HSE06@PBE predicts that rhombohedral Mg₂AsI in R3m has a calculated band gap of 1.52 eV. HSEsol gives Ca2ZrSnO6 in P4/mmm a calculated smallest direct gap of 4.568 eV. MEAM (force field) predicts that Mn2Co3Ni3 in P-4m2 (remark: without LO-TO splitting) has a highest zone-center phonon of 296 cm⁻¹. DFT-PBEsol gives CaS3 in Pmm2 (at 2 GPa) a change in volume of -3.917 %.